DFT results

With RPBE, we obtain for diffusion of the interstitial H along the Σ3 (111)[1-10] symmetric tilt grain boundary in CsCl-type RuAl (remark: not checked against measurements) a segregation energy from the same defect in bulk RuAl (negative if bound) of -0.06 eV.